Simulation summary

Formula & Symmetry & Theory & Direct absorption edge (α = 1 μm⁻¹) [eV] & Calculated absorption edge offset above E_g [eV] & Direct absorption edge (α = 10 μm⁻¹) [eV] & α_direct at λ = 589 nm [per μm] & Limiting efficiency of a 0.5-micrometre-thick solar cell based on the direct absorption spectrum [%] \\
\hline
trigonal NiInGaF6 & P312 & r²SCAN+U shifted to the HSE06 gap & 4.46 & 0.13 & 5.12 & 0.00 & 0.0 \\
triclinic C13H13Br3O3 & P-1 & r²SCAN+rVV10 shifted to the HSE06 gap & 4.53 & 0.14 & 6.07 & 0.00 & 0.0 \\
trigonal CaEu(OH)2Br2 & P3m1 & r²SCAN shifted to the HSE06 gap & 3.35 & 0.71 & 3.42 & 0.00 & 2.2 \\
trigonal RaV2F6 & P-31m & r²SCAN+U shifted to the HSE06 gap & 5.04 & 1.98 & 5.96 & 0.00 & 0.1 \\